Simulation summary

MgCdHg<sub>4</sub>S<sub>2</sub>Se<sub>4</sub> in P1 was studied in MACE-MPA-0 (machine-learned potential), where its formation energy equals -0.44 eV per atom.